[HSE06-D3(BJ)//r2SCAN+rVV10] AlF3 in amorphous form, reaction Al(Me2amd)2* + F* → Al vacancy + AlF(Me2amd)2(g) (Me2amd = N,N'-dimethylacetamidinate) at a top Al atom (originally bonded to 5 F), simulation cell with a 1.39 nm² cross-section parallel to the surface (remark: not checked against measurements; one site of one small amorphous model): etch product desorption energy = 4.21 eV
[ωB97M-V//r2SCAN+rVV10] HfF4 in amorphous form, reaction HfH3* + F* → Hf vacancy + HfH3F(g) at a top Hf atom (originally bonded to 6 F), simulation cell with a 1.39 nm² cross-section parallel to the surface (remark: not checked against measurements; includes a rearrangement of the surface; one site of one small amorphous model): etch product desorption energy = 3.56 eV
[HSE06-D3(BJ)//r2SCAN+rVV10] (101) facet of anatase TiO2, fluorinated with 10.3 F per nm², reaction Ti(CH3)4* → Ti vacancy + Ti(CH3)4(g) at a top Ti atom (originally bonded to 4 O and 2 F), simulation cell with a 1.16 nm² cross-section parallel to the surface (remark: not checked against measurements; a state may be metastable): etch product desorption energy = 2.17 eV
[rev-vdW-DF2//r2SCAN+rVV10] amorphous HfO2 with 6.7 F per nm², reaction Hf(CH3)4* → Hf vacancy + Hf(CH3)4(g) at a top Hf atom (originally bonded to 5 F and 1 O), 1.19 nm² cell (remark: not checked against measurements; a state may be metastable; one patch of a glass that a learned potential made; the surface is metastable, as it has a lower form): etch product desorption energy = 2.18 eV